Ta/Zr-doped HfO2 glass (19 cation % Ta and 5 cation % Zr) | r2SCAN with HSE06's shift (remark: a learned potential made the glass) | computed Tauc gap: 5.00 eV | refractive index at 633 nm: 2.108
Si36.3B3.2O27.3N33.3 glass | r2SCAN with HSE06's shift (remark: a learned potential made the glass) | computed Tauc gap: 4.64 eV | refractive index at 633 nm: 1.761
Zr19La11.3Al10.1O38.8N20.9 glass | r2SCAN with HSE06's shift (remark: a learned potential made the glass) | computed Tauc gap: 3.45 eV | refractive index at 633 nm: 2.273
arsenic-antimony-phosphorus-selenium glass (50 at.% As, 5 at.% Sb, 7 at.% P and 38 at.% Se) | r2SCAN with HSE06's shift (remark: a learned potential made the glass; this method failed a lab check: Tauc gap, between like materials) | computed Tauc gap: 1.08 eV
(Hf0.4Te0.6)O2 glass | r2SCAN with HSE06's shift (remark: a learned potential made the glass) | computed Tauc gap: 3.74 eV | refractive index at 633 nm: 2.092
Hf16.7Zr12.4Mg4.4Sr2.9O59.8N3.8 glass | r2SCAN with HSE06's shift (remark: a learned potential made the glass) | computed Tauc gap: 4.49 eV | refractive index at 633 nm: 2.100
Nb-doped TiO2 glass (19 cation % Nb) | r2SCAN with HSE06's shift (remark: a learned potential made the glass) | computed Tauc gap: 4.03 eV | refractive index at 633 nm: 2.406
amorphous As50Te36Se14 | r2SCAN with HSE06's shift (remark: a learned potential made the glass; this method failed a lab check: Tauc gap, between like materials) | computed Tauc gap: 0.834 eV
Sn24.6Al10.5O64.9 glass | r2SCAN with HSE06's shift (remark: a learned potential made the glass) | computed Tauc gap: 2.82 eV | refractive index at 633 nm: 1.968
Si29.5Mg9.8O44.3N16.4 glass | r2SCAN with HSE06's shift (remark: a learned potential made the glass) | computed Tauc gap: 5.66 eV | refractive index at 633 nm: 1.683
Si23P7.5Al1.9O67.6 glass | r2SCAN with HSE06's shift (remark: a learned potential made the glass) | computed Tauc gap: 7.68 eV | refractive index at 633 nm: 1.487
amorphous Zr70Si20Ta10 oxide | r2SCAN with HSE06's shift (remark: a learned potential made the glass) | computed Tauc gap: 5.10 eV | refractive index at 633 nm: 2.060
Si26.5B5.8Li4O63.7 glass | r2SCAN with HSE06's shift (remark: a learned potential made the glass) | computed Tauc gap: 7.78 eV | refractive index at 633 nm: 1.480
indium-germanium-tellurium glass (18 at.% In, 30 at.% Ge and 52 at.% Te) | r2SCAN with HSE06's shift (remark: a learned potential made the glass; this method failed a lab check: Tauc gap, between like materials) | computed Tauc gap: 0.475 eV
Hf19.6Si5.5Nb4.8Ta2.3O67.8 glass | r2SCAN with HSE06's shift (remark: a learned potential made the glass) | computed Tauc gap: 4.49 eV | refractive index at 633 nm: 2.029
amorphous Si76Ba14Al10 oxynitride with 16% N | r2SCAN with HSE06's shift (remark: a learned potential made the glass) | computed Tauc gap: 5.74 eV | refractive index at 633 nm: 1.613